Within r2SCAN+rVV10, the band of the Mo-Cl stretch of Cl bonded to Mo (mixed with the skeletal bend at Mo bonded to Cl and three O; one mode per cell) at the reacting site after the step O-H* + MoO2Cl2 → O-MoO2Cl* + HCl on Si(100)-(2×1) surface made up of H–Si–Si–OH dimers with all OH groups on one side of the row (lateral cell size 1.2 nm²) (remark: the product may have lower forms) is found to have a harmonic vibrational frequency of 430 cm⁻¹ and a harmonic vibrational frequency upon H-to-D isotopic substitution of 430 cm⁻¹.
Within DFT (PBEsol), the band of the antisymmetric C-H stretch of CH3 bonded to Si (6 modes per cell) at the reacting site after the step O-H* + SiMe3Cl → O-SiMe3* + HCl on amorphous SiO2 slab bearing 4.1 OH per square nanometer of surface (lateral cell size 1.5 nm²) (remark: such values missed their lab check in r2SCAN+rVV10; one small patch, and a learned potential made the glass; the product may have lower forms) is found to have an intensity-weighted mean harmonic frequency of 3035 cm⁻¹.